Computed values

formula, space group, case, method, remark, result
Ti3CN2, Immm, -, PBEsol, -, frequency of the lowest Γ-point optical mode (negative values denote imaginary frequencies) 252.4 cm-1; electron-phonon coupling strength λ 0.514; electronic mean free path at T = 300 K 6.147 nm
tetragonal InCoSc2, "P4/mmm, no. 123", (100) plane strained biaxially by -1%, PBEsol, -, mean atomic volume 18 Å3/atom
hexagonal SnTaSe2, "P-6m2, no. 187", -, MACE-MPA-0 (machine-learned potential), without LO-TO splitting, highest optical phonon frequency at Γ 252 cm-1
rhombohedral NiMnF6, "R-3, no. 148", -, revPBE0, -, mean atomic volume 13 Å3/atom
rhombohedral AgAuF6, "R-3, no. 148", -, PBEsol, doubtful: two programs disagree under PBEsol, mean atomic volume 17 Å3/atom
Al2S2ClBr, Cm, -1.2% biaxial strain in the (010) plane, rVV10, -, mean atomic volume 24 Å3/atom
Ba2AuIn3, Cm, -1.5% biaxial strain in the (001) plane, r2SCAN, -, distance from In to its farthest first-shell neighbor 3.190 Å; out-of-plane strain ε_⊥ for the (001) orientation 1.337 %
tetragonal GaRu2P, "P4/mmm, no. 123", -, HSE06, doubtful: it includes the strain energy of another functional's geometry, E_f -0.6 eV atom⁻¹
trigonal CaSrNBr, "P-3m1, no. 164", -, HSE06, doubtful: it includes the strain energy of another functional's geometry, E_f -1.4 eV atom⁻¹
orthorhombic ZnHg2SSe2, "Imm2, no. 44", -, MACE-MPA-0 (machine-learned potential), -, bulk modulus B 45 GPa
monoclinic SnZn2Se3S, "Cm, no. 8", -, PBEsol+U, -, m_h* (harmonic average over directions) 0.348 mₑ
orthorhombic ordered Mg0.5Zn0.5Te, "Pmn21, no. 31", -, r2SCAN, without LO-TO splitting, highest optical phonon frequency at Γ 269 cm-1